First-principles data

| compound | space group | system | method | remark | result |
|---|---|---|---|---|---|
| 4H-CSi | P63mc, no. 186 | Cd_Si center, site 2b, first coordination shell 4 × C, average site–C distance 1.89 Å | DD-RSH-CAM | - | ε(+1/0) − Ev 0.69 eV; donor ionization energy (+1/0) 2.65 eV; acceptor ionization energy (0/-1) 1.12 eV; Ec − ε(0/-1) 2.22 eV; ε(-1/-2) − Ev 1.58 eV; Ec − ε(-1/-2) 1.76 eV |
| monoclinic HfO2 | P21/c | C on O's site next to interstitial H, on the O site with 4 Hf neighbours at a mean 2.20 Å, net spin 1 μB at charge 0 and 0 μB at charge -1, in a metastable form at charge 0 | DD-r2SCAN | one charge is never the lowest (negative U) | acceptor ionization energy (0/-1) 3.13 eV; Ec − ε(0/-1) 3.45 eV |